r2SCAN+rVV10 gives Mg(BF4)2 (magnesium fluoroborate) (#164) an exfoliation energy per unit area of 23.6 meV Å⁻².
DFT (r2SCAN) predicts that AlGe2Sc2 (#127) has an average volume per atom of 18.2 Å3/atom.